First-principles data

compound	system	method	remark	formation energy (against CH4(g), H2O(g) and H2(g)) [eV]	change in adsorption energy from the clean surface (positive if weaker) [eV]
CHOH adsorbed on Mo(321) precovered with 3.6 N(CH3)2 per nm²	1.11 nm² cell	optB88-vdW//rev-vdW-DF2	the same calculation in rev-vdW-DF2 missed its lab check on clean surfaces; an adsorbed state may be short-lived	1.32	0.39